4H-SiC(000-1), with one H on each top C atom, after adsorbing 2.0 O per nm², reaction 1/2 O2(g) → O(surface), 0.98 nm² cell by rev-vdW-DF2//r²SCAN+rVV10 (remark: r2SCAN+rVV10 missed its lab check on metals; a rebuilt layer, which a real surface needn't reach; on the hexagonally stacked one of this polytype's two terraces) → average ΔE of reaction over the coverage range from zero to the present coverage -2.12 eV, average reaction energy from 1.0 per nm² to this coverage -2.35 eV
Cl/Si(111), coverage 5.2 Cl nm⁻², adsorbed on the clean 2×2 adatom/rest-atom reconstruction, reaction HCl(g) → Cl(surface) + 1/2 H2(g), 1.53 nm² surface cell by HSE06//r²SCAN+rVV10 (remark: r2SCAN+rVV10 missed its lab check on metals; a rebuilt layer, which a real surface needn't reach) → average ΔE of reaction over the coverage range from zero to the present coverage -1.61 eV
S-covered Ge(100) at 1.6 S atoms/nm², starting from the clean p(2×2) buckled-dimer surface, reaction H2S(g) → S(surface) + H2(g), 1.28 nm² surface cell by (RPA+rSE)@PBEsol//r²SCAN+rVV10 (remark: r2SCAN+rVV10 missed its lab check on metals; a rebuilt layer, which a real surface needn't reach) → average ΔE of reaction over the coverage range from zero to the present coverage -0.96 eV
I adsorbed on clean Au(100), coverage 3.0 nm⁻², reaction HI(g) → I(surface) + 1/2 H2(g), 1.34 nm² surface cell by rev-vdW-DF2//r²SCAN+rVV10 (remark: r2SCAN+rVV10 missed its lab check) → average ΔE of reaction over the coverage range from zero to the present coverage -1.28 eV
initially unpassivated InP(110) with bromine adsorbed to an areal density of 5.4 atoms/nm², reaction Br(g) → Br(surface), 1.47 nm² surface cell by rev-vdW-DF2//r²SCAN+rVV10 (remark: r2SCAN+rVV10 missed its lab check on metals; a rebuilt layer, which a real surface needn't reach) → average ΔE of reaction over the coverage range from zero to the present coverage -2.82 eV
initially bare GaN(10-10), after replacing 2 N by 3 O at 1.0 places per nm², reaction 2 N(surface) + 3/2 O2(g) → 3 O(surface) + N2(g), 0.99 nm² surface cell by rev-vdW-DF2//r²SCAN+rVV10 (remark: not checked against measurements) → average ΔE of reaction over the coverage range from zero to the present coverage -8.50 eV